Task: estimate the rev-vdW-DF2 result for subsurface B_i at the N-terminated ε-TaN(101̄1) surface (B: 1.2 at./nm², strongest-binding site ≤ 2.15 Å deep) (remark: metastable, as a structure with a displaced host atom lies over 1 eV lower).
Answer: perpendicular height of boron measured from the outermost atoms of the clean surface -1.77 Å, shortest B–N distance 1.45 Å, shortest B–Ta distance 2.18 Å and q_Bader(B) 0.12 e

Task: estimate the rev-vdW-DF2 result for the transition state for diffusion of B into the Si-terminated MnP-type RhSi(011) surface (b < a < c, B at 1.3 atoms/nm², between the surface minimum and the lowest minimum down to 2.15 Å).
Answer: perpendicular height of boron measured from the outermost atoms of the clean surface -1.57 Å, shortest B–Rh distance 1.98 Å, shortest B–Si distance 2.10 Å and q_Bader(B) -0.28 e

Task: estimate the rev-vdW-DF2 result for atomic boron occupying a subsurface interstice of aluminum/cobalt-terminated CoAl(110) (B: 1.5 at./nm², strongest-binding site ≤ 2.15 Å deep) (remark: run without spin, though it may be magnetic; a host atom moved far off its site).
Answer: perpendicular height of boron measured from the outermost atoms of the clean surface -0.79 Å, shortest B–Co distance 1.94 Å, shortest B–Al distance 2.11 Å and q_Bader(B) -0.79 e